Computed values

formula  symmetry  theory  result
Rb2BaP2O7  R32, rhombohedral  r²SCAN  energy above the convex hull 54 meV per atom; cohesive energy 5.16 eV per atom; mass per unit volume 3.54 g cm⁻³
YMnSi  P4/nmm, tetragonal  r²SCAN  nearest-neighbour Mn–Si distance 2.55 angstrom; nearest-neighbour Y–Si distance 2.98 angstrom